First-principles data

Crystal	System	Theory	Remark	Kinetic energy of the slab (at 154.1 fs) [eV]	Kinetic energy of the slab (at 178.1 fs) [eV]	Kinetic energy of the slab (at 214.1 fs) [eV]	Kinetic energy of the slab (at 250.1 fs) [eV]	Kinetic energy of the slab (at 322.1 fs) [eV]	Kinetic energy of the slab (at 358.1 fs) [eV]
adsorbate-free Pt(111)	one impact of a neutral 4 eV Xe atom, incident at 45° from the normal, on a line that passes 0.92 Å from Pt at the top and 1.05 Å from Pt at the top, slab at 0 K, depths below the host's highest atom, negative above it	r²SCAN molecular dynamics	one trajectory, not a mean	0.55	1.13	0.63	0.64	0.88	0.96